Computed values

An O atom (bonded to 2 Zr at 1.91 to 2.05 Å with an angle of 139°; 1.6 Å from the defect's centre; 2.6 Å into the monoclinic ZrO2(010) from the electrode's outer plane) at an O vacancy (4.2 Å into the monoclinic ZrO2(010) from the electrode's outer plane) in a stack of (010)-oriented monoclinic ZrO2 between two (001)-oriented TiN electrodes with O added at an areal density of 5.5 nm⁻² was studied in PBEsol ΔSCF on r2SCAN geometries (remark: atoms' shifts narrowly missed their lab check; one small model of the interface; the oxide's binding energies are probably too high), where its Fermi-level-referenced O 1s binding energy (calibrated with one measured line) equals 530.62 eV.

Within r2SCAN ΔSCF on r2SCAN+rVV10 geometries, an O atom (bonded to C and Hf, and to Cu of the surface; one of 2 alike) of intact adsorbed Hf(OtBu)4 on bare Cu(111) (coverage 0.67 per nm²) (remark: its lab check passed, but had no case like this) is found to have an O 1s BE (vs. EF, one-point calibration to experiment) of 530.66 eV.